Computed values

rev-vdW-DF2//r²SCAN+rVV10 predicts that the reaction Sc(acnac)3* → Sc vacancy + Sc(acnac)3(g) (acnac = 4-iminopent-2-en-2-olate) at a top Sc atom (originally bonded to 5 F) on ScF3(100) surface at its five-coordinated site (simulation cell with a 1.62 nm² cross-section parallel to the surface) (remark: not checked against measurements; a state may be metastable; crowded by its periodic images; includes a rearrangement of the surface; the vacancy's form may be peculiar to r2SCAN+rVV10) has an etch product desorption energy of 3.55 eV. rev-vdW-DF2//r²SCAN+rVV10 gives the reaction Zr(OiPr)* + 3 F* → Zr vacancy + ZrF3(OiPr)(g) at a top Zr atom (originally bonded to 6 F) on β-phase ZrF4(100) (simulation cell with a 1.54 nm² cross-section parallel to the surface) (remark: not checked against measurements) an etch product desorption energy of 3.08 eV.